Computed values

Crystal	Space group	System	Functional	Remark	E<sub>surf</sub> [J m⁻²]	experiment
InGa3AsPSb2	Cm	(010) surface, 10.5 Å film	r²SCAN	doubtful: it includes the strain energy of another functional's geometry	0.55	-
Zr<sub>3</sub>CN<sub>2</sub>	No. 71	(001)-oriented surface, 19.5 Å slab	GGA-PBE	doubtful: it includes the strain energy of another functional's geometry	2.38	-
AlAg	No. 187	(11-20)-oriented surface, 7.3 Å slab	SevenNet-l3i5 (machine-learned potential)	-	0.92	-
hR3-CaSi<sub>2</sub>	-	(10-11)-oriented surface, 9.7 Å slab	r²SCAN	doubtful: it includes the strain energy of another functional's geometry	1.07	-
Al	-	(110)-oriented surface, 8.5 Å slab	GGA-PBE	doubtful: it includes the strain energy of another functional's geometry	1.06	Al (Fm-3m): mean surface energy = 1.14 J/m² (in ultra high vacuum or helium)
Sc	No. 225	(111)-oriented surface, 8.1 Å slab	r²SCAN	-	1.28	-
zinc-blende AlAs	F-43m	(110) surface, 6.1 Å film	GGA-PBE	-	0.76	-
zinc-blende TaC	-	(110)-oriented surface, 13.6 Å slab	r2SCAN+rVV10	doubtful: it includes the strain energy of another functional's geometry	2.63	TaC (phase not stated): mean surface energy = 1.29 J/m² (1373 K)
Ru	Fm-3m	(111) surface, 19.6 Å film	optB88-vdW	doubtful: it includes the strain energy of another functional's geometry	2.68	-
FeCo	No. 166	(11-20)-oriented surface, 6.2 Å slab	MACE-MPA-0 (machine-learned potential)	-	2.35	-
Al<sub>3</sub>Ag	No. 12	(100)-oriented surface, 4.8 Å slab	EAM (force field)	-	0.97	-
GaSn	P63/mmc	(10-10) surface, 11.5 Å film	GGA-PBE	-	0.43	-
NiIrSi<sub>2</sub>	No. 31	(100)-oriented surface, 12.2 Å slab	MACE-MPA-0 (machine-learned potential)	-	1.89	-
TiVSi2	Immm	(100) surface, 5.1 Å film	GGA-PBEsol	-	2.05	-
zinc-blende ZnS	-	(110)-oriented surface, 17.0 Å slab	Stillinger-Weber (force field)	-	1.19	-
Ga<sub>3</sub>PAs<sub>2</sub>	No. 44	(100)-oriented surface, 7.9 Å slab	GGA-PBEsol	-	0.74	-
AlGaNAs	No. 156	(11-20)-oriented surface, 5.4 Å slab	PET-MAD-S 1.6 (machine-learned potential)	-	0.46	-
Li2MgCd	Fm-3m	(110) surface, 9.5 Å film	PET-MAD-S 1.6 (machine-learned potential)	-	0.70	-
Li3N-type Na<sub>3</sub>N	-	(11-20)-oriented surface, 6.6 Å slab	GGA-PBEsol	-	0.42	-
Nb<sub>2</sub>O<sub>5</sub>	No. 59	(010)-oriented surface, 19.3 Å slab	SevenNet-0 (machine-learned potential)	-	0.61	-
SrSi<sub>2</sub>	No. 141	(110)-oriented surface, 7.7 Å slab	PBE+D3(BJ)	doubtful: it includes the strain energy of another functional's geometry	0.97	-
TiHfN	No. 65	(010)-oriented surface, 11.2 Å slab	MACE-MPA-0 (machine-learned potential)	-	2.33	-
BAlAsSb	No. 160	(11-20)-oriented surface, 5.8 Å slab	GGA-PBE	-	0.78	-
Co<sub>2</sub>CaAs<sub>2</sub>	No. 139	(101)-oriented surface, 3.7 Å slab	CHGNet 0.3.0 (machine-learned potential)	-	0.92	-
Ru<sub>2</sub>PAs	No. 26	(010)-oriented surface, 13.0 Å slab	GGA-PBE	-	1.86	-
AlCu	P-6m2	(11-20) surface, 8.3 Å film	EAM (force field)	-	1.42	-
MoTiN<sub>2</sub>	No. 164	(10-10)-oriented surface, 7.4 Å slab	GGA-PBE	-	1.96	-
Ta<sub>2</sub>Ti	No. 164	(0001)-oriented surface, 5.7 Å slab	EAM (force field)	-	2.32	-
BaTeO<sub>3</sub>	No. 11	(001)-oriented surface, 13.5 Å slab	r²SCAN	-	0.21	-
SnZnLi<sub>3</sub>	No. 160	(11-20)-oriented surface, 9.1 Å slab	GGA-PBE	-	0.62	-
Cs2SnI6	Fm-3m	(111) surface, 13.3 Å film	MACE-MPA-0 (machine-learned potential)	-	0.04	-
antifluorite Li2S	Fm-3m	(111) surface, 9.9 Å film	PET-MAD-S 1.6+D3(BJ) (machine-learned potential)	-	0.59	-